Calculated properties

At the DFT-r2SCAN level, Sc3Ir (Cmcm) shows a n(Sc 3d) per atom summed over filled states of 1.8, a mean energy of the filled scandium 3d states measured from the Fermi level of -1.77 eV, a n(Ir 5d) per atom summed over filled states of 8.1 and a mean energy of the filled iridium 5d states measured from the Fermi level of -3.19 eV.
At the r2SCAN+rVV10 level, ordered SnTe$_{0.2}$Se$_{0.8}$ (C2/m) shows a compression modulus of 53 GPa.